an O vacancy with added F near the interface of amorphous Al2O3 on amorphous InGaZn4O7, 0.7 Å into the amorphous Al2O3 from interface 1 by HSE06 (remark: one site in one model; includes a wider rearrangement of the stack; a lower structure may be missing; not checked against measurements) → binding energy relative to interstitial F 3.7 Å into amorphous Al₂O₃, bound positive, Fermi level at the amorphous InGaZn₄O₇ valence band edge 1.19 eV, E_b (positive if bound) vs. interstitial F 3.7 Å into amorphous Al₂O₃, E_F at mid-gap of amorphous InGaZn₄O₇ 1.76 eV, binding energy of F relative to interstitial F at 3.7 Å into the amorphous Al₂O₃, positive for bound, E_F at the a-InGaZn₄O₇ CBM 1.76 eV